* trigonal Tl31InP16O56 (space group P3): r²SCAN E_form -1.79 eV/atom
* rhombohedral Co3Mg16O19 (space group R-3): HSE E_form -2.59 eV/atom
* zinc-blende PbTe (space group F-43m): r2SCAN+rVV10 E_form -0.17 eV/atom; vs expt.: PbTe (Fm-3m): formation enthalpy = -69.5 kJ/mol, or -0.36 eV/atom
* CaO (calcium oxide), non-spin-polarized: r²SCAN E_form -3.23 eV/atom; vs expt.: CaO (cubic, Fm-3m): formation enthalpy = -635.1 kJ/mol, or -3.291 eV/atom (298 K)
* rhombohedral Sb7Te (space group R3m): r2SCAN+rVV10 E_form 0.06 eV/atom
* Cs2Ba2TiNb2O10 (space group Cmce): r²SCAN E_form -2.94 eV/atom
* rhombohedral Ga2Ir5Ba2 (space group R-3m): r²SCAN E_form -0.39 eV/atom
* orthorhombic Ga2CuMg (space group Pnma): r²SCAN E_form -0.14 eV/atom